Formula	Symmetry	Method	Result
scandium iridium germanide Sc$_{4}$Ir$_{7}$Ge$_{6}$	Im$\bar{3}$m, no. 229	PBE	crystallographic density D$_{x}$ 11.82 g/cm³; energy relative to competing phases -106 meV atom⁻¹; cohesive energy E$_{c}$ 6.15 eV/atom; D(E$_{F}$) 0.42 per eV per atom
cesium copper zinc selenide CsCuZn$_{2}$Se$_{3}$	P4$_{2}$/mmc, no. 131	r²SCAN+rVV10	crystallographic density D$_{x}$ 5.51 g/cm³; energy relative to competing phases 58 meV atom⁻¹; cohesive energy E$_{c}$ 3.15 eV/atom
AgBrHgO	P2$_{1}$/c, no. 14	r²SCAN+rVV10	crystallographic density D$_{x}$ 7.89 g/cm³; cohesive energy E$_{c}$ 2.45 eV/atom
As$_{2}$F$_{12}$N$_{2}$S$_{3}$	C2, no. 5	r²SCAN+D4	crystallographic density D$_{x}$ 3.04 g/cm³; energy relative to competing phases 104 meV atom⁻¹
potassium zinc tungsten oxide K$_{2}$Zn$_{2}$W$_{3}$O$_{12}$	C2, no. 5	r2SCAN	crystallographic density D$_{x}$ 4.25 g/cm³; cohesive energy E$_{c}$ 5.45 eV/atom
FeOCl·H$_{2}$O	P2$_{1}$, no. 4	PBE	crystallographic density D$_{x}$ 2.11 g/cm³; energy relative to competing phases 17 meV atom⁻¹; cohesive energy E$_{c}$ 3.89 eV/atom
cesium hafnium oxide Cs$_{2}$Hf$_{2}$O$_{5}$	Fddd, no. 70	PBE	crystallographic density D$_{x}$ 5.98 g/cm³; energy relative to competing phases 116 meV atom⁻¹; cohesive energy E$_{c}$ 5.99 eV/atom
Bi$_{2}$ClF$_{3}$O	C2/m, no. 12	r2SCAN	crystallographic density D$_{x}$ 7.44 g/cm³; energy relative to competing phases 51 meV atom⁻¹; cohesive energy E$_{c}$ 3.67 eV/atom